Within r2SCAN on HSE06 geometries, an Y$_{\mathrm{Zr}}$-Nb$_{\mathrm{Zr}}$ pair in monoclinic zirconium dioxide (charge +1, spin 1/2, about C1 symmetry, nucleus: Zr with 7 O at 2.07 to 2.19 Å, 2.19 Å from the atom with the most spin) (remark: the isotropic part lacks core polarization; in a test radical the isotropic part was over 25% off the all-electron value) is found to have an axial ⁹¹Zr hyperfine coupling b (A∥ = a + 2b) of 0.44 MHz.